Calculated properties

Ag₂Ga₂STe₃ [C2], under 3 GPa pressure / HSE / longest distance from Ga to its first shell of neighbours: 2.599 Å / change in volume: -5.426 %
reidite (ZrSiO4) [I41/a], at 15 GPa / GGA-PBEsol / lowest optical phonon at the zone centre (negative if imaginary): 209.3 cm⁻¹ / mean electronic relative permittivity: 4.553 / long-wavelength refractive index (mean over directions): 2.134 / birefringence (extraordinary less ordinary index): -0.004; vs experimental value: ZrSiO4 (phase not stated) at ambient pressure: electronic permittivity = 3.8 (from refractive index squared); ZrSiO4 (zircon, I41/amd) at ambient pressure: refractive index = 1.925 (at 589 nm), size of the birefringence = 0.055 (at 589 nm)
ZrNi₄Au [F-43m] / GGA-PBEsol / bulk modulus: 210 GPa
TiAlC2 [P4/mmm] / PET-OMAD-S (machine-learned potential) / shear modulus (Hill average): 83.15 GPa / Young's modulus (Hill average): 225.0 GPa / elastic constant C11: 403.0 GPa / elastic constant C12: 208.2 GPa / elastic constant C13: 166.3 GPa / elastic constant C33: 410.4 GPa